formula  symmetry  theory  largest atomic moment [μB]  magnetisation [T]  size of the spin polarisation at Fermi level [%]  lead of parallel spins over the best other order [meV per magnetic atom]
MnAs2O6  P42/mnm  r2SCAN+U  3.97  0.00  0.0  -14